First-principles data

amorphous Ru30Ta45C25 (a-Ru30Ta45C25), liquid-quenched by DFT-PBEsol (remark: a learned potential made the glass) -> characteristic distance from C to its nearest C neighbour 3.00 angstrom, C-to-closest-Ru separation (typ.) 2.09 angstrom, C-to-closest-Ta separation (typ.) 2.14 angstrom, characteristic distance from Ru to its nearest Ru neighbour 2.66 angstrom, Ru-to-closest-Ta separation (typ.) 2.59 angstrom, characteristic distance from Ta to its nearest Ta neighbour 2.88 angstrom